First-principles data

formula	case	method	remark	(+6/+5) charge transition level above the VBM of amorphous InGaZnO4 [eV]
O vacancy with added S near the amorphous SiO2/amorphous InGaZnO4 interface	0.8 angstroms inside the InGaZnO4 (amorphous) from interface 1	TASK	one site in one model; one charge is only metastable; the glass itself may hold the carrier; the passivant doesn't stay bonded at the defect; includes a wider rearrangement of the stack; an unsure charge correction; its depth differs with its charge; the same calculation in HSE06 missed its lab check	3.38